DFT results

With PBEsol, we obtain for a neutral Mo vacancy (V(Mo)) in tetragonal ordered W₀.₅Mo₀.₅O₃ in P4mm, tetragonal (32 atoms per supercell) an average outward relaxation of the first-neighbor shell around the defect of -0.144 Å and a maximum host-atom displacement Δr_max of 0.867 Å.
Calculations on a neutral N vacancy (V(N)) (next to 1 Al and 5 Sc) in monoclinic ordered Sc₀.₇₅Al₀.₂₅N in C2/m, monoclinic (32 atoms per supercell) with PBEsol yield an average outward relaxation of the first-neighbor shell around the defect of 0.075 Å and a maximum host-atom displacement Δr_max of 0.106 Å.
With vdW-DF2, we obtain for a sheet of Nb2WMoS8 in Cm (1 layer) a WF of 6.21 eV.
With LAK, we obtain for the (110) surface of rocksalt strontium selenide (slab thickness = 8.8 Å) (remark: doubtful: it includes the strain energy of another functional's geometry) a γ_surf of 0.81 J m-2.
With PBE, we obtain for TlInClBr in P4mm a lattice constant a of 3.968 Å, a unit-cell parameter c of 8.006 Å, a mass density of 5.724 g/cc, a mean nearest-neighbour distance of 3.276 Å and a mean Cl–neighbor distance (14 nearest neighbors) of 3.654 Å.
With optB88-vdW, we obtain for the (101) surface of tetragonal AuTl₂ in I4/mcm, tetragonal (slab thickness = 6.8 Å) (remark: doubtful) a mean density of states in a window of roughly ±0.2 eV centred on EF of 0.483 states/eV per atom.
Calculations on the (100) surface of orthorhombic CoP (cobalt monophosphide) in Pnma, orthorhombic (slab thickness = 10.0 Å) with LDA yield a mean density of states in a window of roughly ±0.2 eV centred on EF of 0.592 states/eV per atom.
Calculations on a neutral O vacancy in Ca3GeO in Imma (30-atom cell, from the pure elements) with MACE-MPA-0 (machine-learned potential) yield an E_f of 7.19 eV.
With PBEsol, we obtain for the (010) surface of monoclinic Sn₂PbSi in P2₁/m, monoclinic (slab thickness = 4.4 Å) a γ_surf of 0.44 J m-2.
Calculations on the (101) surface of CuAl2-type iron distannide (slab thickness = 8.1 Å) with LDA (remark: not the ground state; doubtful: it includes the strain energy of another functional's geometry) yield a γ_surf of 1.15 J m-2.
With SCAN, we obtain for the (10-11) surface of corundum-type In2O3 in R-3c (9.2 Å film) a theoretical direct band gap of 1.240 eV. Measurements on bulk In2O3 (cubic, Ia-3) find a band gap of 2.8 eV.
Calculations on AlGaSb2 in P-4m2 with PBE yield a G_Hill of 29.35 GPa, a Hill-averaged Young's modulus of 73.21 GPa, a GaSb–AlSb mixing energy (F4̄3m endmembers as reference) of 3.169 meV atom⁻¹, a Poisson's ratio (Hill) of 0.247, a polycrystalline longitudinal sound velocity of 4.306 km s⁻¹ and a polycrystalline transverse sound velocity of 2.496 km s⁻¹.
With PBE+D3(BJ), we obtain for trigonal Hf₂ZrSe₆ in P3̄m1, trigonal a lattice constant a of 3.724 Å and a unit-cell parameter c of 18.20 Å.
With PBEsol, we obtain for monoclinic InGa₂Al₃As₅P in Cm, monoclinic a mean As–neighbor distance (4 nearest neighbors) of 2.485 Å and a mean P–neighbor distance (4 nearest neighbors) of 2.393 Å.
Calculations on the (010) surface of Ge3SSeTe in Cm (7.9 Å film) with LDA yield an ionisation energy of 5.05 eV.
Calculations on the (10-10) surface of Hf2TiC3 in P-3m1 (5.5 Å film) with PBEsol yield a γ_surf of 4.08 J m-2.